First-principles data

Q: What does DFT-r2SCAN give for Zn<sub>4</sub>Y<sub>2</sub>CaSi<sub>4</sub> [#71]?
A: The colour CIELAB (L*) is 75, the colour CIELAB (a*) is -1, the colour CIELAB (b*) is 1 and the colour CIELAB (C*) is 2.

Q: What does DFT-r2SCAN give for Ga<sub>2</sub>CuIr<sub>2</sub>MnV<sub>2</sub> [#115]?
A: The electrons per atom (filled shells, Cu 3d) is 9.7, the band centre from the Fermi level (filled shells, Cu 3d) is -3.55 eV, the electrons per atom (filled shells, Ga 4s) is 1.2, the band centre from the Fermi level (filled shells, Ga 4s) is -8.22 eV, the electrons per atom (filled shells, Ga 4p) is 2.7 and the band centre from the Fermi level (filled shells, Ga 4p) is -4.32 eV.

Task: estimate the DFT-r2SCAN result for Au<sub>3</sub>Ba<sub>4</sub>Ge [#25].
Answer: colour CIELAB (L*) 70, colour CIELAB (a*) 2, colour CIELAB (b*) 9 and colour CIELAB (C*) 9

Task: estimate the r2SCAN + SOC result for AgK<sub>3</sub>H<sub>4</sub> [#44].
Answer: r2SCAN gap with the coupling 2.56 eV

Task: estimate the DFT-r2SCAN result for W<sub>2</sub>CuYO<sub>8</sub> [#13].
Answer: mean Bader charge (Y) 2.33 e, mean Bader charge (Cu) 0.95 e, mean Bader charge (W) 3.05 e and mean Bader charge (O) -1.17 e

Task: estimate the DFT-r2SCAN result for V<sub>2</sub>IrTe<sub>6</sub> [#12].
Answer: net magnetic moment 0.00 μB per atom

Q: What does DFT-r2SCAN give for Al<sub>3</sub>ScN<sub>4</sub> [#8]?
A: The elastic constant (C46) is 0.9 GPa.

Q: What does DFT-r2SCAN give for ternary skutterudite Rh<sub>2</sub>Ge<sub>3</sub>S<sub>3</sub> [#148]?
A: The calculated band gap is 0.76 eV.